LDA run on Ga4S4TeSe (space group Imm2, No. 44) finished: theoretical lowest direct band-gap energy E_dir = 1.922 eV